compound & case & method & remark & Cu 2p3/2 core-level binding energy relative to EF (calibrated against one experimental peak) [eV] & Cu 2p3/2 chemical shift referenced to the substrate's own Cu 2p3/2 line [eV] \\
\hline
clean Cu(111) & surface Cu atom (bonded to 9 Cu, and to I of the adsorbate; 0.1 Å above the adsorbate-free surface's top heavy atom) beside intact adsorbed HI, coverage 1.14 per nm² & RPBE ΔSCF on r2SCAN+rVV10 geometries & its lab check passed, but had no case like this; at best metastable, as a reacted form is lower & 932.74 & -0.07 \\